Computed values

Within r²SCAN shifted to the HSE06 gap, AgMg(CO3)2 (P-1) is found to have a refractive index at 589 nm (at 60° from b) of 1.76, a refractive index at 589 nm (at 30° from c) of 2.51 and a refractive index at 589 nm (at 21° from a) of 2.90. Within r²SCAN+U shifted to the HSE06 gap, BaV10O17 (C2/c) is found to have a refractive index at 589 nm (at 11° from a) of 2.79, a refractive index at 589 nm (along b) of 3.09 and a refractive index at 589 nm (at 51° from c) of 4.22. Tl3NdBi2S6 (C2/m) was studied in r²SCAN+rVV10 shifted to the HSE06 gap, where its refractive index at 589 nm (at 48° from a) equals 3.83, its refractive index at 589 nm (along b) equals 3.84 and its refractive index at 589 nm (at 30° from c) equals 3.87. Within r²SCAN+rVV10 shifted to the HSE06 gap, C5H6LiN3O3 (P21/c) is found to have a refractive index at 589 nm (along b) of 1.62, a refractive index at 589 nm (at 43° from a) of 1.94 and a refractive index at 589 nm (at 27° from c) of 2.03.